With r²SCAN+rVV10//rev-vdW-DF2, we obtain for the reaction SiH4* → SiH3* + H* on Si-terminated TaSi2(10-12) precovered with 7.9 CH3O per nm² (1.53 nm² cell) (remark: the same calculation in rev-vdW-DF2 missed its lab check on clean surfaces' barriers; the layer has a lower arrangement that the search missed; the surface itself rearranges; counts from the reactant's rearranged layer; the top may be too high, as its layer is in a higher form than the reactant's; the search may have missed a lower arrangement of the layer; may include a further rebuilding of the surface; any barrier to entering the layer is left out) an energy of the transition state relative to the gas-phase reactant of -0.09 eV.
Calculations on chd* → cyclo[CH₂CHCHCHCHCH]* + H* on Mo(110) with 1.8 CH₂CHCHCH₂ nm⁻² preadsorbed (1.12 nm² cell, chd: 1,3-cyclohexadiene) with RPBE//rev-vdW-DF2 (remark: the layer has a lower arrangement that the search missed; any barrier to entering the layer is left out) yield an energy of the transition state relative to the gas-phase reactant of -0.35 eV.
Calculations on the reaction H2* → 2 H* on Si-terminated PtSi(011) (axes b < a < c) precovered with 11.4 F per nm² (1.58 nm² cell) with optB88-vdW//rev-vdW-DF2 (remark: the same calculation in rev-vdW-DF2 missed its lab check on clean surfaces' barriers; the layer has a lower arrangement that the search missed; the surface itself rearranges; counts from the reactant's rearranged layer; the search may have missed a lower arrangement of the layer; may include a further rebuilding of the surface; the layer is metastable) yield an energy of the transition state relative to the gas-phase reactant of 1.47 eV.
With rev-vdW-DF2, we obtain for the reaction Ir(cod)(Cp)* → Ir(cod)* + (Cp)* on Ir(211) precovered with 7.7 O per nm² (1.82 nm² cell, cod: 1,5-cyclooctadiene) (remark: this method missed its lab check on clean surfaces' barriers; any barrier to entering the layer is left out; DFT didn't follow the whole path) an energy of the transition state relative to the gas-phase reactant of -1.01 eV.
Calculations on the reaction Ru(EtCp)(dmpd)* → Ru(CH3C(CH2)CHC(CH2)CH2)(EtCp)* + H* on Ru(10-15) precovered with 5.9 NH per nm² (1.69 nm² cell, dmpd: 2,4-dimethylpentadienyl) with r²SCAN+rVV10//rev-vdW-DF2 (remark: the same calculation in rev-vdW-DF2 missed its lab check on clean surfaces' barriers; the barrier may be far too high, as the path may not begin at the reactant's lowest pose; the layer rearranges into a higher form than its reference, and a lower one may exist; the search may have missed a lower arrangement of the layer) yield an energy of the transition state relative to the gas-phase reactant of -1.04 eV.
With rev-vdW-DF2, we obtain for SiH₃OC(CH₃)(CHC(CH₃)(O))* → acac* + SiH₃* over NiSi(010), Ni/Si termination, axes b < a < c (acac: acetylacetonate) (remark: this method missed its lab check) an energy of the transition state relative to the gas-phase reactant of -2.39 eV.
Calculations on the reaction HI* → H* + I* on Si-terminated tetragonal WSi2(112) precovered with 4.8 Cl per nm² (1.24 nm² cell) with rev-vdW-DF2 (remark: this method missed its lab check on clean surfaces' barriers; any barrier to entering the layer is left out) yield an energy of the transition state relative to the gas-phase reactant of 0.16 eV.
With RPBE//rev-vdW-DF2, we obtain for the reaction Co(Me-amd)2* → Co(Me-amd)* + Me-amd* on Co(0001) (Me-amd: N,N'-dimethylacetamidinate) an energy of the transition state relative to the gas-phase reactant of 0.81 eV.
With r²SCAN+rVV10//rev-vdW-DF2, we obtain for the reaction SiH3N(CH3)2* → N(CH3)2* + SiH3* on Si-terminated IrSi(011) (axes b < a < c) precovered with 3.8 N(CH3)2 per nm² (1.57 nm² cell) (remark: the same calculation in rev-vdW-DF2 missed its lab check on clean surfaces' barriers; the layer rearranges into a higher form than its reference, and a lower one may exist; any barrier to entering the layer is left out; only an estimate, as no saddle converged) an energy of the transition state relative to the gas-phase reactant of -0.69 eV.
Calculations on the reaction Ru(C6H6)(chd)* → Ru(chd)* + C6H6* on Al-terminated RuAl(100) precovered with 22.3 Ru per nm² (1.61 nm² cell, chd: 1,3-cyclohexadiene) with RPBE//rev-vdW-DF2 (remark: the saddle has no imaginary mode on a rigid slab; the program warned about an electronic state; the search may have missed a lower arrangement of the layer; an earlier saddle may be higher) yield an energy of the transition state relative to the gas-phase reactant of -3.80 eV.
With r²SCAN+rVV10//rev-vdW-DF2, we obtain for decomposition of Si₃H₈* to SiH₃SiH₂* + SiH₃* on t-MoSi₂(112) with Si termination and a precoverage of 9.7 CO/nm² (1.24 nm² cell) (remark: the same calculation in rev-vdW-DF2 missed its lab check on clean surfaces' barriers; the layer has a lower arrangement that the search missed; the surface itself rearranges; counts from the reactant's rearranged layer; may include a further rebuilding of the surface; only an estimate, as no saddle converged) an energy of the transition state relative to the gas-phase reactant of 2.40 eV.
With rev-vdW-DF2, we obtain for HCOOH* dissociation into HCOO* + H* on the Rh(111) surface at an acac coverage of 1.3 nm⁻² (1.57 nm² cell, acac: acetylacetonate) (remark: this method missed its lab check on clean surfaces' barriers; any barrier to entering the layer is left out) an energy of the transition state relative to the gas-phase reactant of -0.41 eV.
Calculations on MoF₅* → MoF₄* + F* on H-precovered, Si-terminated Mo₃Si(110) (14.8 H/nm²) (1.35 nm² cell) with optB88-vdW//rev-vdW-DF2 (remark: the same calculation in rev-vdW-DF2 missed its lab check on clean surfaces' barriers; the layer rearranges into a higher form than its reference, and a lower one may exist; further bonds break past the saddle) yield an energy of the transition state relative to the gas-phase reactant of -2.14 eV and an energy of the transition state less that on the clean surface, both relative to the gas of 0.56 eV.
With rev-vdW-DF2, we obtain for the Si₂Cl₆* → 2 SiCl₃* step on the Si-terminated NbSi₂(10-12) surface at a precoverage of 3.3 N(CH₃)₂ per nm² (1.53 nm² cell) (remark: this method missed its lab check on clean surfaces' barriers; the surface itself rearranges; the layer rearranges into a higher form than its reference, and a lower one may exist; the search may have missed a lower arrangement of the layer; a lower path, on which other bonds change too, may exist; only an estimate, as no saddle converged) an energy of the transition state relative to the gas-phase reactant of 1.30 eV.
With r²SCAN+rVV10//rev-vdW-DF2, we obtain for the reaction Si3H8* → SiH3SiHSiH3* + H* on Si-terminated Mo5Si3(110) (remark: the same calculation in rev-vdW-DF2 missed its lab check; it probably has a faster way to split; a reactant or product has no intact minimum) an energy of the transition state relative to the gas-phase reactant of -1.19 eV.
Calculations on the reaction Si3H8* → SiH3SiH2* + SiH3* on Ru/Si-terminated CsCl-type RuSi(110) precovered with 7.2 Cl per nm² (0.97 nm² cell) with optB88-vdW//rev-vdW-DF2 (remark: the same calculation in rev-vdW-DF2 missed its lab check on clean surfaces' barriers; the surface itself rearranges; the layer rearranges into a higher form than its reference, and a lower one may exist; any barrier to entering the layer is left out; only an estimate, as no saddle converged) yield an energy of the transition state relative to the gas-phase reactant of -1.42 eV.
With RPBE//rev-vdW-DF2, we obtain for the reaction Al(C2H5)2(acac)* → Al(C2H5)2* + acac* on Al/Cu-terminated θ-CuAl2(101) (acac: acetylacetonate) (remark: the barrier may be far too high, as the path may not begin at the reactant's lowest pose; DFT didn't follow the whole path) an energy of the transition state relative to the gas-phase reactant of 1.19 eV.
Calculations on the reaction Al(C2H5)2(Cp)* → Al(C2H5)(Cp)* + C2H5* on Al-terminated NiAl(100) with rev-vdW-DF2 (remark: this method missed its lab check) yield an energy of the transition state relative to the gas-phase reactant of -2.47 eV.
With optB88-vdW//rev-vdW-DF2, we obtain for the reaction SiI3N(CH3)2* → N(CH3)2* + SiI3* on Si-terminated HfSi(210) (axes b < c < a) (remark: the same calculation in rev-vdW-DF2 missed its lab check; it probably has a faster way to split; only an estimate, as no saddle converged) an energy of the transition state relative to the gas-phase reactant of -2.42 eV.
Calculations on the reaction Co(CH2CHCH2)(CO)3* → Co(CH2CHCH2)(CO)2* + CO* on Co/Si-terminated CoSi(100) precovered with 5.1 I per nm² (1.56 nm² cell) with RPBE//rev-vdW-DF2 yield an energy of the transition state relative to the gas-phase reactant of 3.78 eV.
With RPBE//rev-vdW-DF2, we obtain for the reaction cyclo[C(CH3)(SiI3)CHCHCHCH]* → (MeCp)* + SiI3* on Si-terminated ZrSi2(021) (axes c < a < b) an energy of the transition state relative to the gas-phase reactant of 1.47 eV.
Calculations on Si₂Cl₆* dissociation to SiCl₂SiCl₃* + Cl* on the (111) face of Si-terminated NiSi₂ carrying 5.2 CH₂CHCH₂ per nm² (1.15 nm² cell) with rev-vdW-DF2 (remark: this method missed its lab check on clean surfaces' barriers; the layer has a lower arrangement that the search missed; the surface itself rearranges; the search may have missed a lower arrangement of the layer; the barrier may be too low, as DFT didn't follow the whole path) yield an energy of the transition state relative to the gas-phase reactant of 1.47 eV.
With optB88-vdW//rev-vdW-DF2, we obtain for the reaction ScCp3* → ScCp2* + (Cp)* on Al/Sc-terminated Al3Sc(111) precovered with 6.9 CH3 per nm² (2.03 nm² cell) (remark: the same calculation in rev-vdW-DF2 missed its lab check on clean surfaces' barriers; the surface itself rearranges; the layer rearranges into a higher form than its reference, and a lower one may exist; any barrier to entering the layer is left out; only an estimate, as no saddle converged) an energy of the transition state relative to the gas-phase reactant of -0.14 eV.
With r²SCAN+rVV10//rev-vdW-DF2, we obtain for the reaction Co(tmeda)Cl2* → Co(CH3N(CH2)CH2CH2N(CH3)CH3)Cl2* + H* on Si-terminated CoSi2(111) precovered with 8.1 Cl per nm² (1.49 nm² cell, tmeda: tetramethylethylenediamine) (remark: the same calculation in rev-vdW-DF2 missed its lab check on clean surfaces' barriers; the barrier may be far too high, as the path may not begin at the reactant's lowest pose; the surface itself rearranges) an energy of the transition state relative to the gas-phase reactant of 1.92 eV.
With rev-vdW-DF2, we obtain for the reaction Al(CH3CH(CH2)CH3)2(Cp)* → Al(CH3CH(CH2)CH3)(Cp)* + CH3CH(CH2)CH3* on Al/Cu-terminated η2-CuAl(001) (axes b < c < a) (remark: this method missed its lab check) an energy of the transition state relative to the gas-phase reactant of -1.60 eV.
Calculations on the decomposition of *SiI₃N(CH₃)₂ to *N(CH₃)₂ and *SiI₃ over ScSi(010) terminated by both Sc and Si (lattice constants c < a < b) with rev-vdW-DF2 (remark: this method missed its lab check; it probably has a faster way to split; only an estimate, as no saddle converged; a reactant or product has no intact minimum) yield an energy of the transition state relative to the gas-phase reactant of -1.27 eV.